DFT results

diamond cubic Si, (C_Si–C_i) defect complex, charge 0, spin 1, about D2d symmetry, nucleus: Si with 4 Si at 2.35 Å, 5.49 Å from the atom with the most spin, mean of 8 alike by r2SCAN on HSE06 geometries (remark: the isotropic part lacks core polarization) -> isotropic ²⁹Si hyperfine coupling a -7.02 MHz, axial ²⁹Si hyperfine coupling b (A∥ = a + 2b) -0.58 MHz
β-Si3N4, (C_N–P_Si) defect complex, charge +1, spin 1/2, on the N site with 3 Si at a mean 1.73 Å, about Cs symmetry, nucleus: Si with 3 N at 1.72 to 1.73 Å and 1 C at 1.84 Å, 1.84 Å from the atom with the most spin, mean of 2 alike by r2SCAN on HSE06 geometries (remark: the isotropic part lacks core polarization) -> isotropic ²⁹Si hyperfine coupling a 33.5 MHz, axial ²⁹Si hyperfine coupling b (A∥ = a + 2b) 1.00 MHz
4H-SiC, (O_C–O_i) defect complex, 4H polytype, charge +1, spin 1/2, on the hexagonal site of C, about Cs symmetry, nucleus: Si with 3 C at 1.87 to 1.89 Å, with the most spin by DFT-HSE06 (remark: this charge is never the stable one; the isotropic part lacks core polarization) -> isotropic ²⁹Si hyperfine coupling a -472 MHz, axial ²⁹Si hyperfine coupling b (A∥ = a + 2b) -60.8 MHz
alpha-quartz SiO2, C_O defect, charge +1, spin 1/2, about C1 symmetry, nucleus: Si with 4 O at 1.59 to 1.64 Å, 4.24 Å from the atom with the most spin by DFT-HSE06 (remark: this charge is never the stable one; the isotropic part lacks core polarization) -> isotropic ²⁹Si hyperfine coupling a -8.93 MHz, axial ²⁹Si hyperfine coupling b (A∥ = a + 2b) -0.81 MHz